Simulation summary

Q: What does r2SCAN + SOC give for positive charge carriers (holes) in ZnS [P63mc]?
A: The 600 K Seebeck coefficient when doped to 1e+20 carriers per cubic centimeter is 285 μV K⁻¹.

Task: estimate the r²SCAN result for CuPtF6 [P-1] (at 600 K).
Answer: lattice thermal conductivity (κl) along [100] 1.7 W/mK, κph ∥ b 1.7 W/mK and c-axis phonon thermal conductivity kph 1.9 W/mK